First-principles data

crystal, symmetry, case, functional, remark, weak-field ordinary Hall coefficient at 295 K with the magnetic field along the a axis [×10⁻¹⁰ m³/C], ordinary weak-field Hall coefficient at 295 K with the field along the c axis (negative for electron-like carriers) [×10⁻¹⁰ m³/C], direction-averaged initial slope dρ_H/dB of the ordinary Hall resistivity at 295 K (negative if electron-like) [×10⁻¹⁰ m³/C]
BaNi12B6, R-3m, r2SCAN structure, HSE06 + Boltzmann transport with a constant mean free path, the same calculation in r2SCAN missed its lab check; a component's sign depends on the scattering that is assumed, -1.63, 0.712, -0.847